At the r2SCAN+SOC level, CsLa(CO3)2 (C2/c, no. 15) shows a spin splitting ΔE_VB of 0.00 meV, a coefficient α of the SOC-induced valence-band spin splitting of 0.00 eV Å, a spin-splitting energy ΔE (CB) of 0.00 meV and a conduction-band spin-splitting constant α of 0.00 eV Å.
According to r2SCAN+SOC, LiBa2Al(CN2)4 (P212121, no. 19) has a spin splitting ΔE_VB of 1 meV and a spin-splitting energy ΔE (CB) of 0.00 meV.
According to r2SCAN+SOC, C5H16Cl2O9P2Zn (P-1, no. 2) has a spin splitting ΔE_VB of 0.00 meV, a coefficient α of the SOC-induced valence-band spin splitting of 0.00 eV Å, a spin-splitting energy ΔE (CB) of 0.00 meV and a conduction-band spin-splitting constant α of 0.00 eV Å.
According to r2SCAN+SOC, C19H12BrN (P-1, no. 2) has a spin splitting ΔE_VB of 0.00 meV, a coefficient α of the SOC-induced valence-band spin splitting of 0.00 eV Å, a spin-splitting energy ΔE (CB) of 0.00 meV and a conduction-band spin-splitting constant α of 0.00 eV Å.
According to r2SCAN+SOC, FrAsCl6 (C2/c, no. 15) has a spin splitting ΔE_VB of 0.00 meV, a coefficient α of the SOC-induced valence-band spin splitting of 0.00 eV Å, a spin-splitting energy ΔE (CB) of 0.00 meV and a conduction-band spin-splitting constant α of 0.00 eV Å.
According to r2SCAN+SOC, CsKNaF3 (P21/m, no. 11) has a spin splitting ΔE_VB of 0.00 meV, a coefficient α of the SOC-induced valence-band spin splitting of 0.00 eV Å, a spin-splitting energy ΔE (CB) of 0.00 meV and a conduction-band spin-splitting constant α of 0.00 eV Å.
At the r2SCAN+SOC level, Lu2WO6 (C2/c, no. 15) shows a spin splitting ΔE_VB of 0.00 meV, a coefficient α of the SOC-induced valence-band spin splitting of 0.00 eV Å, a spin-splitting energy ΔE (CB) of 0.00 meV and a conduction-band spin-splitting constant α of 0.00 eV Å.
According to r2SCAN+SOC, C3H16As2N2O8 (C2/c, no. 15) has a spin splitting ΔE_VB of 0.00 meV, a coefficient α of the SOC-induced valence-band spin splitting of 0.00 eV Å, a spin-splitting energy ΔE (CB) of 0.00 meV and a conduction-band spin-splitting constant α of 0.00 eV Å.
At the r2SCAN+SOC level, C16H12Cl2O2 (P-1) shows a spin splitting ΔE_VB of 0.00 meV, a coefficient α of the SOC-induced valence-band spin splitting of 0.00 eV Å, a spin-splitting energy ΔE (CB) of 0.00 meV and a conduction-band spin-splitting constant α of 0.00 eV Å.
According to r2SCAN+SOC, BiGaO2S (P4mm) has a spin splitting ΔE_VB of 8 meV, a coefficient α of the SOC-induced valence-band spin splitting of 0.22 eV Å, a spin-splitting energy ΔE (CB) of 4 meV and a conduction-band spin-splitting constant α of 0.23 eV Å.
According to r2SCAN+SOC, CsAsTeO6 (P312, no. 149) has a spin splitting ΔE_VB of 1 meV and a spin-splitting energy ΔE (CB) of 0.00 meV.
At the r2SCAN+SOC level, Sr8AuP5 (I-4, no. 82) shows a spin splitting ΔE_VB of 33 meV and a spin-splitting energy ΔE (CB) of 150 meV.
According to r2SCAN+SOC, GaPO3S (P1, no. 1) has a spin splitting ΔE_VB of 0.00 meV and a spin-splitting energy ΔE (CB) of 0.00 meV.
At the r2SCAN+SOC level, Ba2CaRe2N6 (C2/m, no. 12) shows a spin splitting ΔE_VB of 0.00 meV, a coefficient α of the SOC-induced valence-band spin splitting of 0.00 eV Å, a spin-splitting energy ΔE (CB) of 0.00 meV and a conduction-band spin-splitting constant α of 0.00 eV Å.
According to r2SCAN+SOC, Rb2K2Au2O (Immm, no. 71) has a spin splitting ΔE_VB of 0.00 meV, a coefficient α of the SOC-induced valence-band spin splitting of 0.00 eV Å, a spin-splitting energy ΔE (CB) of 0.00 meV and a conduction-band spin-splitting constant α of 0.00 eV Å.
At the r2SCAN+SOC level, C28H24N8O10Zn (P-1, no. 2) shows a spin splitting ΔE_VB of 0.00 meV, a coefficient α of the SOC-induced valence-band spin splitting of 0.00 eV Å, a spin-splitting energy ΔE (CB) of 0.00 meV and a conduction-band spin-splitting constant α of 0.00 eV Å.